Calculated properties

With PBEsol, we obtain for barium cadmium lead sulfide (BaCd$_{2}$Pb$_{3}$S$_{6}$) [C2/m, #12] (remark: doubtful) a one-third of the trace of the high-frequency dielectric tensor of 10.96 and a polarization-averaged long-wavelength refractive index of 3.310.

With r²SCAN+D3(BJ), we obtain for sodium beryllium arsenide (NaBeAs) [P6$_{3}$/mmc, #194] a one-third of the trace of the high-frequency dielectric tensor of 7.140 and a polarization-averaged long-wavelength refractive index of 2.672.

With LDA, we obtain for rubidium cadmium indium bromide (RbCdInBr$_{6}$) [P312, #149] a one-third of the trace of the high-frequency dielectric tensor of 3.329, a polarization-averaged long-wavelength refractive index of 1.825 and a signed birefringence (n$_{ε}$ − n$_{ω}$) of -0.182.

Measurements on VBiO4 (phase not stated) find a refractive index of 2.45 (at 670 nm, mean index). Calculations on tetragonal scheelite VBiO$_{4}$ with r²SCAN+D3(BJ) yield a one-third of the trace of the high-frequency dielectric tensor of 6.500, a polarization-averaged long-wavelength refractive index of 2.550 and a signed birefringence (n$_{ε}$ − n$_{ω}$) of -0.202.

Calculations on GaIn$_{3}$TeSe$_{3}$ [Pm, #6] with PBEsol (remark: doubtful: it relaxed to a cell whose proportions differ from the given one's by over 8%) yield a one-third of the trace of the high-frequency dielectric tensor of 16.41 and a polarization-averaged long-wavelength refractive index of 4.050.

With PBEsol, we obtain for potassium sodium phosphide (KNa$_{2}$P) [Fm$\bar{3}$m, #225] (remark: doubtful) a one-third of the trace of the high-frequency dielectric tensor of 7.120 and a polarization-averaged long-wavelength refractive index of 2.668.

With LDA, we obtain for lead hafnium zirconium oxide (Pb$_{2}$HfZrO$_{6}$) [P1, #1] (remark: doubtful: the cells may differ in a second way, such as a distortion that only some of them made, so their differences needn't come from the stated change) a one-third of the trace of the high-frequency dielectric tensor of 6.022.

Calculations on Zn$_{3}$CdS$_{2}$Se$_{2}$ [Cmm2, #35] with AK13 yield a one-third of the trace of the high-frequency dielectric tensor of 5.178 and a polarization-averaged long-wavelength refractive index of 2.276.

With PBEsol, we obtain for PbMg4SeTe4 [I4/mmm] (remark: doubtful) a one-third of the trace of the high-frequency dielectric tensor of 11.76 and a polarization-averaged long-wavelength refractive index of 3.429.

With PBEsol, we obtain for NH$_{4}$At [Imm2, #44] (-2% (001) biaxial strain) a one-third of the trace of the high-frequency dielectric tensor of 3.318 and a polarization-averaged long-wavelength refractive index of 1.822.

Calculations on Cs$_{2}$P$_{2}$SO$_{5}$ [Imm2, #44] with PBEsol yield a one-third of the trace of the high-frequency dielectric tensor of 2.447 and a polarization-averaged long-wavelength refractive index of 1.564.

Calculations on MgZn3SeS2Te [Amm2] with r2SCAN yield a one-third of the trace of the high-frequency dielectric tensor of 5.755 and a polarization-averaged long-wavelength refractive index of 2.399.

Calculations on Cd$_{2}$GeSiAsP$_{3}$ [P1, #1] with PBEsol (remark: doubtful) yield a one-third of the trace of the high-frequency dielectric tensor of 12.71 and a polarization-averaged long-wavelength refractive index of 3.565.

Calculations on Ga$_{2}$SiSe [I$\bar{4}$2d, #122] with r²SCAN+D3(BJ) yield a one-third of the trace of the high-frequency dielectric tensor of 10.97 and a polarization-averaged long-wavelength refractive index of 3.312.

With PBEsol, we obtain for cadmium zinc selenide (CdZnSe$_{2}$) [P$\bar{4}$m2, #115] (+1% (001) biaxial strain) (remark: doubtful) a one-third of the trace of the high-frequency dielectric tensor of 8.580 and a polarization-averaged long-wavelength refractive index of 2.929.

Calculations on Ca$_{3}$GeF$_{2}$ [Cmcm, #63] (at the lattice parameters of Ca$_{3}$SnF$_{2}$) with PBEsol (remark: doubtful) yield a one-third of the trace of the high-frequency dielectric tensor of 11.69 and a polarization-averaged long-wavelength refractive index of 3.419.